ωB97X-D3(BJ) gives gaseous Hf(OMe)3(SMe)⁻ (doublet, anion of: (methanethiolato)trimethoxohafnium) (remark: the ion is at best metastable) a maximum Hirshfeld spin population on a single methoxide ligand of 0.04 and a Hirshfeld spin population on the methanethiolato ligand of 0.04.